DFT results

LAK on r²SCAN geometries predicts that a Zn atom (bonded to 4 O; 3.32 Å from the defect) at an O vacancy holding one H (charge +1; as H on metal; the missing O was bonded to 1 In and 3 Zn; nearest metals Zn at 1.9 Å, Zn at 2.0 Å, In at 2.0 Å, Zn at 2.8 Å and Zn at 3.3 Å) in amorphous InGaZnO4 (remark: such values missed their lab check; a learned potential made the glass; includes a lasting rearrangement of the glass) has a quadrupole coupling C_Q of ⁶⁷Zn of 29.8 MHz.